Calculated properties

DFT (r2SCAN) run on intermetallic CaCoCu2 [R3m, rhombohedral] finished: net moment = 0.44 μB/atom
MS-B86bl run on VGaO3 (vanadium gallium oxide) [R-3, rhombohedral] finished: net moment = 0.40 μB/atom
DFT (r2SCAN) run on intermetallic Ni3Co2Cu [P-3m1, trigonal], at the lattice parameters of Ti3Co2Cu finished: net moment = 1.04 μB/atom
hybrid DFT (HSE06) run on intermetallic LaCoZnGa2 [I-4m2, tetragonal] finished: net moment = 0.36 μB/atom